Simulation summary

According to rev-vdW-DF2//r2SCAN+rVV10, the reaction La* + 3 Cl* + CH3COOH(g) → La vacancy + LaCl2(CH3COO)(g) + HCl(g) at a top La atom (originally bonded to 8 Cl) on LaCl$_{3}$(10-10) facet (1.96 nm² cell) (remark: r2SCAN+rVV10 missed its lab check on which materials etch) has a net reaction energy per atom removed of 4.20 eV.

According to DFT (r2SCAN), the O interstitial ($\mathrm{O_{i}}$) in CaF$_{2}$ (calcium fluoride) (space group Fm-3m) (remark: this charge state isn't settled) has a minimum O–F interatomic distance in charge state +2 of 1.64 Å.

At the DFT (LDA) level, polar orthorhombic (Pca21) ZrO$_{2}$ with Gd on 6.25% of the cation sites and compensating vacancies on 1.56% of the O sites ((001) film at 0% biaxial strain, one quasi-random Zr30Gd2O63 cell, single domain, axis 1 the long one and 3 along the polarization as counted from fluorite) (remark: not checked against measurements) shows a d$_{33}$,eff of a clamped film along the film normal of -3.51 pm/V.

At the HSE06 (partly with r2SCAN force constants) + T-matrix and Boltzmann transport level, an In dopant on a Be site ($\mathrm{In_{Be}}$) in wurtzite beryllium oxide (space group P6$_{3}$mc) (charge -1, no free-carrier scattering, 1e20 defects/cm³) (remark: the same calculation in r2SCAN missed its lab check on dopants that give free carriers; the defect's scattering is probably a little low; from a small supercell, whose images affect the defect strongly) shows a mean defect-induced phonon scattering rate at 3 THz of 310 ns⁻¹, a mean defect-induced phonon scattering rate at 4 THz of 390 ns⁻¹, a mean defect-induced phonon scattering rate at 6 THz of 84 ns⁻¹, a mean defect-induced phonon scattering rate at 8 THz of 150 ns⁻¹, a mean defect-induced phonon scattering rate at 12 THz of 200 ns⁻¹ and a mean defect-induced phonon scattering rate at 16 THz of 240 ns⁻¹.